According to HISS, ZnCdSb2Te4Cl2 in C2/m (remark: doubtful: the cell and its end members may not have kept one structure) has an excess enthalpy over a mechanical mixture of C2/m CdSbTe2Cl and C2/m ZnSbTe2Cl of 15.76 meV/atom.